DFT results

* CHCHCHCC* + O* → CCHCHCC* + OH* on Ir(100): rev-vdW-DF2 (remark: this method missed its lab check; a lower minimum lies just before the saddle) activation energy relative to the separately adsorbed reactants 0.51 eV
* the reaction Mo(PhEt)2* + O* → Mo(PhEt)* + cyclo[C(CH2CH3)CHCH(O)CHCHCH]* on Mo(111), PhEt: ethylbenzene: rev-vdW-DF2 (remark: this method missed its lab check; an adsorbate's ring lies on the surface, and has nearly left its metal; the barrier may be far too high, as the path may not begin at the reactant's lowest pose; only an estimate, as no saddle converged) activation energy relative to the separately adsorbed reactants 0.53 eV